{"formula": "HgCdTe2", "sg": "Pbcn", "xc": "r²SCAN and r²SCAN+rVV10", "clamped-ion dielectric permittivity ε(∞)": 8.83, "lattice contribution to the static dielectric constant": 5.36, "real part of the refractive index": 2.97, "Δn": 0.341, "electronic zero-frequency reflectivity R(0)": 0.246, "electronic dipole polarizability [Å³ per formula unit]": 22.9}
{"formula": "Hf2Te", "sg": "C2/m", "xc": "r2SCAN", "upper limit of the phonon spectrum [cm-1]": 184, "⟨ωph⟩ [cm-1]": 117, "Debye temperature θD from the average phonon frequency [K]": 224, "largest gap in the vibrational density of states (VDOS) [cm-1]": 0, "zero-point energy [meV/atom]": 21.7, "specific heat capacity at constant volume cV (T = 298 K) [J/g·K]": 0.150}
{"formula": "Ce2Ti2O5S2", "sg": "I4/mmm", "xc": "r2SCAN", "local magnetic moment on Ce [μ_B]": 0.83, "local magnetic moment on Ti [μ_B]": 0.04}
{"formula": "Cu2NiSnO4", "sg": "P2/m", "xc": "r²SCAN+U", "r.m.s. amplitude of vibration of tin parallel to the a axis at 298 K [angstrom]": 0.062, "r.m.s. amplitude of vibration of tin parallel to the b axis at 298 K [angstrom]": 0.058, "square root of the c-axis mean-square displacement (MSD) of Sn at 298 K [angstrom]": 0.071, "r.m.s. amplitude of vibration of oxygen parallel to the a axis at 298 K [angstrom]": 0.078, "r.m.s. amplitude of vibration of oxygen parallel to the b axis at 298 K [angstrom]": 0.079, "square root of the c-axis mean-square displacement (MSD) of O at 298 K [angstrom]": 0.070}